Computed values

formula, space group, case, theory, remark, result
Ba3SrNb2O9, P-3m1, "silicon atom occupying an oxygen lattice site (6-fold site), site fraction 1/18", DFT (r2SCAN), "doubtful: the moment doesn't fit the electron count, so bands are partly filled on this k-mesh", total magnetization of the cell 0.875 Bohr magnetons; maximum site-projected spin moment 0.356 Bohr magnetons
HfAuAl, F-43m, "neutral antisite gold on the aluminum sublattice, 48-atom supercell", hybrid DFT (HSE06), -, computed widest gap in the density of states around EF 0.693 eV; computed energy of the lowest unoccupied state relative to the highest occupied state 0.000 eV
K5F4Cl, R-3m, "neutral chlorine monovacancy, 40-atom supercell, elemental reference states", hybrid DFT (HSE06), doubtful: it includes the strain energy of another functional's geometry, formation energy 4.57 eV
CuHg2BS4(100), I-4, d_slab = 10.9 Å, hybrid DFT (HSE06), -, computed band gap 1.30 eV
double perovskite La2NiPtO6(010), -, d_slab = 8.5 Å, DFT (PBEsol), doubtful, γ_surf 1.25 J m⁻²
ScHf5N5, P-1, "selenium atom occupying a nitrogen lattice site (site 1 of 3), site fraction 1/15", DFT (PBEsol), -, density of electronic states g(E) within roughly 0.4 eV on either side of the Fermi level 0.333 states/eV per atom
La5YIn6, C2/m, -, r2SCAN+SOC, -, density of electronic states g(E) within roughly 0.4 eV on either side of the Fermi level 0.621 states/eV per atom
Mn4BeSn7, Imm2, dopants on mutually distant sites, DFT (r2SCAN), doubtful, total magnetization of the cell 27.45 Bohr magnetons
BaMg6Ag2, P4/mmm, -, hybrid DFT (HSE06), -, density of electronic states g(E) within roughly 0.4 eV on either side of the Fermi level 0.432 states/eV per atom
Ca2VIr3, P63/mmc, "neutral calcium monovacancy, 36-atom supercell", DFT (r2SCAN), -, density of electronic states g(E) within roughly 0.4 eV on either side of the Fermi level 0.725 states/eV per atom
IrCu2O5, C2/c, -, DFT (r2SCAN), -, a-axis lattice constant 9.624 angstrom; b lattice parameter 5.356 angstrom; c lattice constant 6.979 angstrom
GdAu2Si2, I4/mmm, "(100) surface, 4.2 Å film", hybrid DFT (HSE06), -, magnetic moment per atom 1.43 μ_B/atom